Calculated properties

compound	symmetry	system	functional	remark	result
monoclinic ZrO₂, space group P21/c, with Y on 6.25% and V on 6.25% of cation sites	-	unstressed, disorder represented by a single Zr₂₈Y₂V₂O₆₄ quasirandom cell	HSE06	not checked against measurements	shortest edge of the pseudocubic cell 5.143 Å; middle edge of the pseudocubic cell 5.173 Å; longest edge of the pseudocubic cell 5.371 Å
Al (aluminium)	Fm-3m	interstitial bromine (Brᵢ) diffusion	r²SCAN+rVV10 on rescaled r²SCAN geometries	not checked against measurements; the small cell strains the interstitial, raising its energy; the small cell strains the saddle, raising its energy; the barrier differs much at the rougher settings that chose the path	migration barrier for diffusion in three dimensions (without zero-point energy) 0.37 eV; migration barrier for diffusion in three dimensions (with zero-point energy from r2SCAN) 0.35 eV
thermal Ni ALD on Ni(111) with Cp2Ni dosed first, O₂ second and H₂ third	-	doses: 10 Pa for 2 s then 100 Pa for 10 s then 100 Pa for 10 s, with 5 s purges	a mean-field microkinetic model on r²SCAN+rVV10//rev-vdW-DF2 (worse than guessing on published processes)	this model missed its lab check; the model has no sink for the precursor's carbon, so any that stays limits growth; the window has gaps	lowest temperature of the ALD window (scanned from 50 to 400 °C) 75 °C
reaction Ni(CH2CHCH2)(Cp)* → Ni(Cp)* + CH2CHCH2* on Si-terminated NiSi2(111) precovered with 15.6 Ni per nm²	-	surface cell area 1.15 nm²	optB88-vdW//rev-vdW-DF2	this method puts whole depositions too far uphill	reaction energy (each species adsorbed separately) -0.42 eV
a-In-Zn-O (cation ratio In:Zn = 1:5)	-	Zn atom (bonded to 4 O; to 5 O without the defect; 3.75 Å from the defect) at an O vacancy with one H 4.0 Å away (charge -1; as H on metal; the missing O was bonded to 4 Zn; the metals nearest to the vacant site are In at 1.9 Å, Zn at 2.0 Å, Zn at 2.0 Å, Zn at 2.0 Å and In at 3.2 Å)	LAK on r²SCAN geometries	such values missed their lab check; a learned potential made the glass; it may ionize in a larger cell; metals trap two of the electrons, and in HSE06 such forms are almost never as stable as charge +1	quadrupole coupling C_Q of ⁶⁷Zn 20.7 MHz
Ni₃Al (trinickel aluminide)	Pm-3m	ordered fcc (L1_2), tensile axis ∥ [110], σij = 0 except for the axial component	PBEsol	-	lowest phonon frequency (over a small supercell's wavevectors without the translations, negative if imaginary, at 6.2% tensile strain) 1.45 THz
short-circuited ZrB₂(0001)/Al₀.₇₅Y₀.₂₅N(0001)/ZrB₂(0001) capacitor with a wurtzite film and Zr-terminated electrodes	-	8 cation monolayers, alloy ordered with zigzag chains of the minor cation, misfit taken up by straining the AlB₂-type ZrB₂, atomically abrupt interfaces, no domain walls	r²SCAN+rVV10	not checked against measurements; the electrode is strained by up to 5.6%	out-of-plane strain in the film's middle (relative to the bulk at the same in-plane lattice) 0.6 %
6-atom Nb cluster on the β-Si₃N₄(10-10) surface with NH₂ and NH groups at 4.5 and 4.5 per nm², respectively	-	not reacted with the substrate	rev-vdW-DF2	the same calculation in r2SCAN+rVV10 missed its lab check; may include a change of the surface itself; rests on an intact structure that is metastable against reacting with the surface; the flat form isn't level	energy of the heaped or upright form less the flat-lying form -1.94 eV
monolayer boron phosphide on a polar monolayer of CuInP2Se6	-	2×2 on 1×1 cells, the polar layer strained to fit, the polar layer's dipole towards boron phosphide, which lies on its side with the Cu	HSE06 on r²SCAN+rVV10 geometries	not checked against measurements	valence band offset (boron phosphide's edge minus the polar layer's) 0.469 eV; valence band edge of boron phosphide relative to the vacuum below the polar layer -5.931 eV; conduction band offset (boron phosphide's edge minus the polar layer's) -0.276 eV; conduction band edge of boron phosphide relative to the vacuum below the polar layer -4.629 eV
wurtzite aluminium nitride	P6₃mc	silicon-calcium pair (Si_Al–Ca_Al), charge state 0, C1 symmetry	PBEsol at r²SCAN's lattice	-	mean distance from Si to 2 N neighbours (for the defect's Si) 1.746 Å
hydroxylated monoclinic ZrO₂ (-111) with terminal OH, bridging OH and H₂O densities of 2.3, 2.3 and 2.3 nm⁻² respectively	-	reaction O-H* + TiCl4 → O-TiCl3* + HCl (first ligand exchange), 1.33 nm² supercell	r²SCAN+rVV10	other bonds change too	highest occupied level of the slab (after the step, with any gaseous product gone, relative to vacuum) -7.39 eV; lowest unoccupied level of the slab (after the step, with any gaseous product gone, relative to vacuum) -4.09 eV; change in the cell's outward dipole (after the step, with any gaseous product gone, from the surface before the step) -0.56 e Å
hydroxylated monoclinic HfO₂ (-111) with terminal OH, bridging OH and H₂O densities of 2.3, 2.3 and 2.3 nm⁻² respectively	-	reaction O-H* + BCl3 → O-BCl2* + HCl (first ligand exchange), 1.31 nm² supercell	HSE06-D3(BJ)//r²SCAN+rVV10	not checked against measurements	reaction energy (from the separated reactants to the separated products, at the best site found) -1.84 eV
F interstitial in amorphous In-Ga-Zn-O (In:Ga:Zn = 1:1:4)	-	site where it relaxes to a fluoride ion in the -1 charge state, d(F–Zn) = 2.12 Å, d(F–In) = 2.20, 2.45 Å, EF = EC, μ_F = ½E(F₂)	r²SCAN	a learned potential made the glass; not checked against measurements; one site in one model	formation energy (charge -1) -3.42 eV
Al(dmap)Cl adsorbed on Al-terminated Ni2Al3(10-11)	-	dmap: 1-dimethylamino-2-propoxide	r²SCAN+rVV10//rev-vdW-DF2	the same calculation in rev-vdW-DF2 missed its lab check	formation energy (against Al(s), CH4(g), H2O(g), NH3(g), HCl(g) and H2(g)) 0.48 eV
hydroxylated rutile SnO₂(110) with terminal OH at 4.7 nm⁻² and bridging OH at 4.7 nm⁻²	-	reaction O-H* + Sn(hmds)2 → O-Sn(hmds)* + SiMe3(NHSiMe3) (first ligand exchange; hmds = bis(trimethylsilyl)amido), 1.29 nm² surface cell	r²SCAN+rVV10	this method missed its lab check on barriers; other bonds change too; sensitive to the slab's thickness; the path ends above the lowest product, and the step's own rise may be far lower	overall barrier (largest rise from any state to a later one, desorption included) 0.86 eV
isolated arsenic adatom on an unsupported 2H-WS₂ monolayer	-	-	HSE06	such sites, shapes and spins missed their lab check	height of the As atom above the sheet's outer atomic plane (charge 0) 3.59 Å; Bader charge of the As atom (charge 0) 0.01 e; net spin moment (charge -1) 0.0 μB; distance from the As atom to its nearest neighbour, S (charge -1) 2.10 Å; height of the As atom above the sheet's outer atomic plane (charge -1) 2.12 Å; Bader charge of the As atom (charge -1) -0.06 e
protolytic elimination of CH₄ from Sn(CH₃)₂I₂ + HI to form Sn(CH₃)I₃ in the gas phase	-	-	CCSD(T)//ωB97X-D3(BJ)	-	reaction enthalpy at 298 K -112.5 kJ/mol
surface reaction Rh(CH₂CHCH₂)₂* + H* ⟶ Rh(CH₂CHCH₂)* + CH₃CHCH₂* on the Rh(100) slab	-	-	rev-vdW-DF2	the saddle is only one stage's, and another may be higher; DFT didn't follow the whole path	Rh-C distance in the transition state (breaking bond) 2.50 Å; C-H distance in the transition state (forming bond) 1.48 Å; magnitude of the transition state's imaginary frequency (rigid slab) 935 cm-1; net Bader charge on the adsorbate in the transition state -0.21 e; zero-point correction to the forward barrier 0.00 eV
a-Ga-Zn-O (cation ratio Ga:Zn = 5:1)	-	Ga atom (bonded to 4 O at 1.80 to 1.88 Å) (the higher in coupling of 2 such), defect-free quenched configuration #7	HSE06 on r²SCAN geometries	such values missed their lab check; a learned potential made the glass	quadrupole coupling C_Q of ⁷¹Ga 14.1 MHz
breakdown of CHC(CH)O already adsorbed on Al/Ru-terminated RuAl(110) into CHCO* and CH*	-	-	RPBE//rev-vdW-DF2	-	activation barrier from the adsorbed reactant 0.43 eV
C	Fd-3m	Al on C's site next to N on C's site, charge -1, spin 1/2, about Cs symmetry, nucleus: C with 4 C at 1.52 to 1.56 Å, 4.17 Å from the atom with the most spin, mean of 2 alike	DD-PBE0 on HSE06 geometries	-	isotropic ¹³C hyperfine coupling a 13.5 MHz; axial ¹³C hyperfine coupling b (A∥ = a + 2b) 0.95 MHz; net spin on the atom (in its Voronoi cell) 0.010 electrons
B-doped 4H-SiC (P6₃mc, 1.0×10²¹ cm⁻³, 2.08% of C sites substituted)	-	periodic neutral impurity centers of 3m symmetry, pseudo-cubic site with a first shell of 4 Si, pristine r2SCAN lattice vectors, non-SOC calculation	HSE06 on r²SCAN geometries	not checked against measurements; another form is close in energy, and other methods may prefer it; unreliable, as the coarse k-mesh may polarize the carriers falsely; its carriers are neither clearly free nor bound	spin splitting of the conduction band edge (minority minus majority) 0.008 eV
the reaction Cu(dmap)2* + H* → Cu(dmap)* + Hdmap* on Al-terminated θ-CuAl2(001) precovered with 16.4 H per nm²	-	1.83 nm² cell, Hdmap: 1-dimethylamino-2-propanol, dmap: 1-dimethylamino-2-propoxide	rev-vdW-DF2	the barrier may be far too high, as the path may not begin at the reactant's lowest pose; the surface itself rearranges; the layer rearranges into a higher form than its reference, and a lower one may exist; may include a further rebuilding of the surface	Cu-O distance in the transition state (breaking bond) 3.07 Å; O-H distance in the transition state (forming bond) 1.20 Å; magnitude of the transition state's imaginary frequency (rigid slab) 1091 cm-1; net Bader charge on the adsorbate in the transition state -1.44 e; zero-point correction to the forward barrier -0.06 eV
protolytic elimination of HF from RuO(OH)F₃ + H₂O to form RuO(OH)₂F₂ in the gas phase	-	-	ωB97X-D3(BJ)	-	reaction entropy at 298 K and 1 bar -20.1 J/(mol K); zero-point contribution to the reaction enthalpy 1.0 kJ/mol
atomic H adsorbed on Ru(0001) precovered with 12.6 Si per nm²	-	1.59 nm² cell	rev-vdW-DF2	this method missed its lab check on clean surfaces; an adsorbed state may be short-lived; the layer has a lower arrangement that the search missed; the search may have missed a lower arrangement of the layer	formation energy (against H2(g)) -0.58 eV
V_Ge center in the near-interface region of SiO₂-on-Si₀.₅Ge₀.₅(001) with Si₀.₅Ge₀.₅ strained in plane to Si	-	2.1 Å deep on the Si₀.₅Ge₀.₅ side of interface 1, site with 2 Ge and 2 Si bonds, EF = E_VBM(Si₀.₅Ge₀.₅), μ from Ge	HISS	one site in one model; the defect moves or rebonds away from this site; its rebonding leaves an atom further out short of a bond; not checked against measurements	formation energy (charge -2) 3.49 eV
reaction intermediate of IrCl₃ + AlI₃ → IrCl₂I + AlClI₂ (ligand exchange, gas phase)	-	spin multiplicity 3, containing both old and new bonds	ωB97M-V//ωB97X-D3(BJ)	not checked against measurements; strong spin-orbit coupling is left out	enthalpy at 298 K relative to the separated reactants -188.8 kJ/mol
the reaction Ni(CH2CHCH2)* → Ni* + CH2CHCH2* on Ni/Si-terminated NiSi(010) (axes b < a < c)	-	-	RPBE//rev-vdW-DF2	this method puts whole depositions too far uphill	reaction energy (each species adsorbed separately) 0.07 eV
SiH₂I₂* → SiHI₂* + H* on I-precovered, Si-terminated tetragonal MoSi₂(112) (5.6 I/nm²)	-	surface cell area 1.24 nm²	harmonic transition-state theory on optB88-vdW//rev-vdW-DF2	the same calculation in rev-vdW-DF2 missed its lab check on clean surfaces' barriers; the surface itself rearranges; the layer rearranges into a higher form than its reference, and a lower one may exist; the barrier may be far too high, as the path may not begin at the reactant's lowest pose; the search may have missed a lower arrangement of the layer	log10 of the backward rate constant in s⁻¹ (300 °C, per site at unit coverages) 2.6
non-crystalline In–Ga–Zn oxide with [In]:[Ga]:[Zn] = 2:3:1	-	Ga atom (bonded to 4 O; 2.57 Å from the defect) at an O vacancy (charge +2; the missing O was bonded to 3 In and 1 Ga; nearest metals In at 2.4 Å, In at 2.4 Å, In at 2.5 Å, Ga at 2.6 Å and Ga at 2.6 Å)	HSE06 on r²SCAN geometries	such values missed their lab check; a learned potential made the glass; includes a lasting rearrangement of the glass	quadrupole coupling C_Q of ⁷¹Ga -19.1 MHz
non-crystalline In–Ga–Zn oxide with [In]:[Ga]:[Zn] = 1:3:6	-	Zn atom (bonded to 4 O at 1.88 to 2.06 Å), defect-free quenched configuration #8	HSE06 on r²SCAN geometries	such values missed their lab check; a learned potential made the glass; the sign means little, as η is near 1	quadrupole coupling C_Q of ⁶⁷Zn 24.7 MHz
Al3Ti	I4/mmm	free-standing 0.75 nm diameter [001] nanowire, D022 structure, 24 atoms per repeat, as Al18Ti6, 300 K, current along the wire	RPBE on rescaled r²SCAN geometries	not checked against measurements; partly reconstructed from the ideal cut; very sensitive to the Fermi level	ballistic conductance 1.00 G₀; ballistic conductance per cross-sectional area 0.172 ×10¹⁵ S/m²; ratio to the bulk's ballistic conductance per area 0.353; ratio to the bulk's conductivity (at the same constant relaxation time) 0.168; share of the ballistic conductance in the majority spin channel 29 %